First-principles data

At the rev-vdW-DF2 level, a SiH₂I₂ surface species on NiSi(010) with Ni and Si in the outermost layer (axis lengths b < a < c) (remark: this method missed its lab check on binding energies; some starts fell apart, so it may be short-lived) shows a harmonic Gibbs free energy of adsorption at 10 Pa and 200 °C of 0.00 eV, a harmonic Gibbs free energy of adsorption at 10 Pa and 300 °C of 0.27 eV and a harmonic Gibbs free energy of adsorption at 10 Pa and 400 °C of 0.54 eV.
According to optB88-vdW//rev-vdW-DF2, CH₂CCHCCH adsorbed on Al-terminated theta-CuAl₂(001) (remark: the same calculation in rev-vdW-DF2 missed its lab check on binding energies) has a harmonic Gibbs free energy of adsorption at 10 Pa and 200 °C of -1.94 eV, a harmonic Gibbs free energy of adsorption at 10 Pa and 300 °C of -1.62 eV and a harmonic Gibbs free energy of adsorption at 10 Pa and 400 °C of -1.29 eV.
According to RPBE//rev-vdW-DF2, CH3 adsorbed on Si-terminated ZrSi2(021) (axes c < a < b) (remark: the same calculation in rev-vdW-DF2 missed its lab check on binding energies) has a harmonic Gibbs free energy of adsorption at 10 Pa and 200 °C of -1.03 eV, a harmonic Gibbs free energy of adsorption at 10 Pa and 300 °C of -0.79 eV and a harmonic Gibbs free energy of adsorption at 10 Pa and 400 °C of -0.55 eV.
At the rev-vdW-DF2 level, Al(CH3)3 adsorbed on Rh(111) (remark: this method missed its lab check on binding energies) shows a harmonic Gibbs free energy of adsorption at 10 Pa and 200 °C of -0.86 eV, a harmonic Gibbs free energy of adsorption at 10 Pa and 300 °C of -0.58 eV and a harmonic Gibbs free energy of adsorption at 10 Pa and 400 °C of -0.31 eV.
According to r²SCAN+rVV10//rev-vdW-DF2, cyclo[CH2CH2CH2CH2CH2] adsorbed on Co/Si-terminated CoSi(100) (remark: the same calculation in rev-vdW-DF2 missed its lab check on binding energies; the slab's lower magnetic state isn't used) has a harmonic Gibbs free energy of adsorption at 10 Pa and 200 °C of 0.46 eV, a harmonic Gibbs free energy of adsorption at 10 Pa and 300 °C of 0.70 eV and a harmonic Gibbs free energy of adsorption at 10 Pa and 400 °C of 0.93 eV.
At the optB88-vdW//rev-vdW-DF2 level, HI/Mo(110) (remark: the same calculation in rev-vdW-DF2 missed its lab check on binding energies; some starts fell apart, so it may be short-lived) shows a harmonic Gibbs free energy of adsorption at 10 Pa and 200 °C of 0.21 eV, a harmonic Gibbs free energy of adsorption at 10 Pa and 300 °C of 0.43 eV and a harmonic Gibbs free energy of adsorption at 10 Pa and 400 °C of 0.65 eV.
At the optB88-vdW//rev-vdW-DF2 level, Al(CH2CHCH2)(CH3)2 adsorbed on Al/Ir-terminated IrAl(110) (remark: the same calculation in rev-vdW-DF2 missed its lab check on binding energies; some starts fell apart, so it may be short-lived) shows a harmonic Gibbs free energy of adsorption at 10 Pa and 200 °C of -1.07 eV, a harmonic Gibbs free energy of adsorption at 10 Pa and 300 °C of -0.75 eV and a harmonic Gibbs free energy of adsorption at 10 Pa and 400 °C of -0.43 eV.
At the rev-vdW-DF2 level, the Al(CH₃CH(CH₂)CH₃)2I surface species on the Al-terminated (110) facet of Al₃Ta (remark: this method missed its lab check on binding energies; some starts fell apart, so it may be short-lived) shows a harmonic Gibbs free energy of adsorption at 10 Pa and 200 °C of -0.19 eV, a harmonic Gibbs free energy of adsorption at 10 Pa and 300 °C of 0.11 eV and a harmonic Gibbs free energy of adsorption at 10 Pa and 400 °C of 0.42 eV.
At the r²SCAN+rVV10//rev-vdW-DF2 level, SiH₃Cl on CsCl-structured RuSi(110), mixed Ru/Si termination (remark: the same calculation in rev-vdW-DF2 missed its lab check on binding energies; some starts fell apart, so it may be short-lived) shows a harmonic Gibbs free energy of adsorption at 10 Pa and 200 °C of -0.69 eV, a harmonic Gibbs free energy of adsorption at 10 Pa and 300 °C of -0.45 eV and a harmonic Gibbs free energy of adsorption at 10 Pa and 400 °C of -0.20 eV.
According to optB88-vdW//rev-vdW-DF2, AlH₂(N(CH₃)₂) on CoAl(110) terminated by both Al and Co (remark: the same calculation in rev-vdW-DF2 missed its lab check on binding energies) has a harmonic Gibbs free energy of adsorption at 10 Pa and 200 °C of -2.18 eV, a harmonic Gibbs free energy of adsorption at 10 Pa and 300 °C of -1.93 eV and a harmonic Gibbs free energy of adsorption at 10 Pa and 400 °C of -1.69 eV.
According to rev-vdW-DF2, H₂ on Hf/N-terminated HfN(100) (remark: this method missed its lab check on binding energies; the program warned about an electronic state) has a harmonic Gibbs free energy of adsorption at 10 Pa and 200 °C of 0.72 eV, a harmonic Gibbs free energy of adsorption at 10 Pa and 300 °C of 0.89 eV and a harmonic Gibbs free energy of adsorption at 10 Pa and 400 °C of 1.06 eV.
At the RPBE//rev-vdW-DF2 level, Ir(hfac)(CO)2 adsorbed on Ir(211) (hfac: hexafluoroacetylacetonate) (remark: the same calculation in rev-vdW-DF2 missed its lab check on binding energies; some starts fell apart, so it may be short-lived) shows a harmonic Gibbs free energy of adsorption at 10 Pa and 200 °C of -0.27 eV, a harmonic Gibbs free energy of adsorption at 10 Pa and 300 °C of 0.03 eV and a harmonic Gibbs free energy of adsorption at 10 Pa and 400 °C of 0.32 eV.
According to optB88-vdW//rev-vdW-DF2, surface-bound RuF₅ on aluminum-terminated RuAl(100) (remark: the same calculation in rev-vdW-DF2 missed its lab check on binding energies) has a harmonic Gibbs free energy of adsorption at 10 Pa and 200 °C of -7.73 eV, a harmonic Gibbs free energy of adsorption at 10 Pa and 300 °C of -7.43 eV and a harmonic Gibbs free energy of adsorption at 10 Pa and 400 °C of -7.14 eV.
At the RPBE//rev-vdW-DF2 level, RuO₄/Ru(101̄1) (remark: the same calculation in rev-vdW-DF2 missed its lab check on binding energies; some starts fell apart, so it may be short-lived) shows a harmonic Gibbs free energy of adsorption at 10 Pa and 200 °C of -3.11 eV, a harmonic Gibbs free energy of adsorption at 10 Pa and 300 °C of -2.85 eV and a harmonic Gibbs free energy of adsorption at 10 Pa and 400 °C of -2.60 eV.
At the RPBE//rev-vdW-DF2 level, CH₂NH on Si-terminated hexagonal MoSi₂(101̄1) (remark: the same calculation in rev-vdW-DF2 missed its lab check on binding energies) shows a harmonic Gibbs free energy of adsorption at 10 Pa and 200 °C of 0.07 eV, a harmonic Gibbs free energy of adsorption at 10 Pa and 300 °C of 0.35 eV and a harmonic Gibbs free energy of adsorption at 10 Pa and 400 °C of 0.63 eV.
According to rev-vdW-DF2, Al(C₂H₅)₂F on Al/Rh-terminated RhAl(110) (remark: this method missed its lab check on binding energies) has a harmonic Gibbs free energy of adsorption at 10 Pa and 200 °C of -0.41 eV, a harmonic Gibbs free energy of adsorption at 10 Pa and 300 °C of -0.11 eV and a harmonic Gibbs free energy of adsorption at 10 Pa and 400 °C of 0.19 eV.